First-principles data

compound, symmetry, system, method, remark, result
Ti5Si3, P63/mcm, Ti vacancy (V_{Ti}), r2SCAN, this method missed its lab check on diffusion in compounds; uses lower magnetic states in which it wasn't relaxed, "E_f,eff (300 °C, stoichiometric composition) 2.67 eV"
Al2Ti, Cmmm, "Al vacancy (V_{Al}), axes labelled so that a is shorter than b", r2SCAN, this method missed its lab check on diffusion in compounds, "E_f,eff (300 °C, stoichiometric composition) 1.80 eV"
Al vacancy on Au-terminated fluorite AuAl2(100), -, "unreconstructed surface, lowest-energy termination", r2SCAN, not checked against measurements; its lowest form is 2 × Al vacancy plus Al adatom; a lower form of the defect may exist; this ideal face wouldn't be stable in equilibrium, "E_form^eff (T = 300 °C, vs. bulk crystal at exact stoichiometry) 0.28 eV"
Al5Mo, R-3c, Mo vacancy (V_{Mo}), PBEsol, the same calculation in r2SCAN missed its lab check on diffusion in compounds, "E_f,eff (300 °C, stoichiometric composition) 1.23 eV"
ZrAl, Cmcm, Al vacancy (V_{Al}), r2SCAN, this method missed its lab check on diffusion in compounds; uses lower magnetic states in which it wasn't relaxed, "E_f,eff (300 °C, stoichiometric composition) 2.17 eV"
Hf2Si, I4/mcm, native Hf interstitial (Hf_{i}), PBEsol, not checked against measurements, "E_f,eff (300 °C, stoichiometric composition) 7.00 eV"
Al3Ta, I4/mmm, "Ta vacancy, D022 structure", PBEsol, the same calculation in r2SCAN missed its lab check on diffusion in compounds, "E_f,eff (300 °C, stoichiometric composition) 1.29 eV"
vacancy V_Ti on Si-terminated TiSi2(111) (Strukturbericht C54), -, "ideal cut, with a the shortest axis and c the longest", r2SCAN, "not checked against measurements; uses lower magnetic states in which it wasn't relaxed; another, rearranged cut of this plane is lower", "E_form^eff (T = 300 °C, vs. bulk crystal at exact stoichiometry) 1.12 eV"
Al3Ti, I4/mmm, "substitutional Ti on the Al sublattice paired with a single Al vacancy, TiAl3 prototype, Pearson symbol tI8", r2SCAN, this method missed its lab check on diffusion in compounds; its lowest form is Ti vacancy plus 2 × Ti on Al's site; uses lower magnetic states in which it wasn't relaxed, "E_f,eff (300 °C, stoichiometric composition) 3.30 eV"
aluminum vacancy on a D022-structured Al3Nb surface with (110) orientation and an outermost Al layer, -, "unreconstructed surface, lowest-energy termination", PBEsol, not checked against measurements, "E_form^eff (T = 300 °C, vs. bulk crystal at exact stoichiometry) 1.35 eV"
Zr3Al, Pm-3m, Zr vacancy, r2SCAN, this method missed its lab check on diffusion in compounds, "E_f,eff (300 °C, stoichiometric composition) 2.15 eV"
Al vacancy on Al/Ni-terminated D513 Ni2Al3(01-11), -, "unreconstructed surface, lowest-energy termination", PBEsol, not checked against measurements; its lowest form is Ni vacancy plus Ni on Al's site; a lower form of the defect may exist; this ideal face wouldn't be stable in equilibrium, "E_form^eff (T = 300 °C, vs. bulk crystal at exact stoichiometry) 1.42 eV"
Re2Al, I4/mmm, native Re interstitial (Re_{i}), PBEsol, not checked against measurements, "E_f,eff (300 °C, stoichiometric composition) 8.19 eV"
Zr adatom on Al-terminated D023 Al3Zr(110), -, "unreconstructed surface, lowest-energy termination", RPBE, not checked against measurements; its lowest form is Zr on Al's site plus Al adatom, "E_form^eff (T = 300 °C, vs. bulk crystal at exact stoichiometry) 1.37 eV"
"Sc adatom on ScSi(001) (CrB prototype, Sc/Si termination)", -, ideal bulk termination, PBEsol, not checked against measurements; uses lower magnetic states in which it wasn't relaxed, "E_form^eff (T = 300 °C, vs. bulk crystal at exact stoichiometry) 1.40 eV"
CaSi2, R-3m, native Si interstitial (Si_{i}), r2SCAN, not checked against measurements, "E_f,eff (300 °C, stoichiometric composition) 2.41 eV"
Zr vacancy on the Zr-terminated (110) surface of CuAl2-type Zr2Si, -, "unreconstructed surface, lowest-energy termination", RPBE, not checked against measurements; uses lower magnetic states in which it wasn't relaxed; this ideal face wouldn't be stable in equilibrium, "E_form^eff (T = 300 °C, vs. bulk crystal at exact stoichiometry) 0.63 eV"
IrSi, Pnma, native Ir interstitial (Ir_{i}), PBEsol, "not checked against measurements; the perfect crystal would probably distort at 0 K; the crystal distorts easily, so it may depend on the cell; may not be converged with the cell's size", "E_f,eff (300 °C, stoichiometric composition) 1.85 eV"
the Lu adatom on Lu-terminated C15 Al2Lu(100), -, "ideal cut, lowest-energy termination", r2SCAN, not checked against measurements; its lowest form is Lu on Al's site plus Al adatom; uses lower magnetic states in which it wasn't relaxed; this ideal face wouldn't be stable in equilibrium, "E_form^eff (T = 300 °C, vs. bulk crystal at exact stoichiometry) 0.47 eV"
HfAl, Cmcm, native Hf interstitial (Hf_{i}), PBEsol, not checked against measurements; its lowest form is Hf on Al's site plus Al interstitial, "E_f,eff (300 °C, stoichiometric composition) 3.78 eV; binding energy of the complex (isolated defects minus complex) for Hf on Al's site and Al interstitial 0.49 eV"
the Si adatom on Rh/Si-terminated MnP-type RhSi(101), -, top atoms shifted to the lowest form found in the cut's own cell, r2SCAN, not checked against measurements, "E_form^eff (T = 300 °C, vs. bulk crystal at exact stoichiometry) 1.00 eV"
Pt2Al3, P-3m1, substitutional Al on the Pt sublattice paired with a single Pt vacancy, PBEsol, the same calculation in r2SCAN missed its lab check on diffusion in compounds, "E_f,eff (300 °C, stoichiometric composition) 3.02 eV"
Al vacancy on the Al-terminated (210) surface of CsCl-type RhAl, -, "unreconstructed surface, lowest-energy termination", PBEsol, not checked against measurements, "E_form^eff (T = 300 °C, vs. bulk crystal at exact stoichiometry) 0.46 eV"
Mo3Al, Pm-3n, native Mo interstitial (Mo_{i}), r2SCAN, not checked against measurements, "E_f,eff (300 °C, stoichiometric composition) 7.68 eV"